Simulation summary

PBE run on monoclinic InGaScAlO6 [Cm, #8] finished: InGaAl2O6–InGaSc2O6 mixing energy (Cm endmembers as reference) = -47.83 meV per atom